DFT results

KAlO2 [Fd-3m] by an optimally tuned hybrid (PBE-based) => theoretical energy difference ΔE_g between the smallest direct and fundamental band gaps using the optimally tuned (OT) hybrid 0.00 eV, tuned short-range exact-exchange admixture 35.0 %, spread Ω of the Wannier function used in the optimal tuning 2.06 Å²